First-principles data

[MEAM (force field)] PdAl2 in Fm-3m, +1.2% biaxial strain in the (001) plane (remark: without LO-TO splitting): maximum zone-center phonon frequency (no LO-TO splitting) = 343 cm⁻¹
[r²SCAN] CsCu3S2 in C2/m (remark: without LO-TO splitting): maximum zone-center phonon frequency (no LO-TO splitting) = 321 cm⁻¹